DFT results

MoOCl₄ adsorbed on silicon (100)-(2×1) with one OH and one H on every dimer, the OH groups lined up on the same side of the row, coverage 0.85 per nm², reacted: split into MoCl4 (on O) and O (on Si), 1 Mo-O bond opened by HSE06-D3//r2SCAN+rVV10 (remark: not checked against measurements; other products may be lower) → reactive adsorption energy from the gas (negative if exothermic) -3.48 eV